Computed values

ZnPbTe2 in P-4m2, No. 115
functional: TM
remark: doubtful: the cell and its end members may not have kept one structure
ΔH_mix relative to ZnTe (F-43m) and PbTe (F-43m): 60.43 meV per atom